crystal & symmetry & system & method & remark & result \\
\hline
Co & P6₃/mmc & (0001) cleavage through a layer of interstitial H, H areal density 38.25 nm⁻², i.e. 2 per 2D primitive cell, uncharged cell, interlayer spacing 1.98 Å at the cut & PBEsol & - & max. atomic magnetic moment (rigid cleavage, fully separated) 1.65 μ_B \\
TiAl & P4/mmm & free-standing 0.95 nm diameter [001] nanowire, indices of the four-atom cell, 18 atoms per repeat, as Al9Ti9 & r2SCAN & magnetic here, unlike the bulk, perhaps spuriously; a lower magnetic state may have been missed & maximum atomic magnetic moment 1.32 μ_B; lowest signed atom-resolved magnetic moment (positive along the largest moment) -0.24 μ_B; signed sum of atomic magnetic moments in the 18-atom cell 5.67 μ_B \\
AlRu & Pm-3m & free-standing wire, 1.17 nm across and running along [100],, 24 atoms/cell, cell formula Al₁₂Ru₁₂ & r2SCAN & magnetic here, unlike the bulk, perhaps spuriously; functionals differ widely on its moments & maximum atomic magnetic moment 1.14 μ_B; lowest signed atom-resolved magnetic moment (positive along the largest moment) -0.60 μ_B; signed sum of atomic magnetic moments in the 24-atom cell 1.27 μ_B \\
Al3Sc & Pm-3m & free-standing 0.78 nm diameter [110] nanowire, 16 atoms per repeat, as Al12Sc4 & PBEsol on rescaled r2SCAN geometries & functionals differ widely on its moments; its moments gain little, and may vanish with more k-points & maximum atomic magnetic moment 0.00 μ_B \\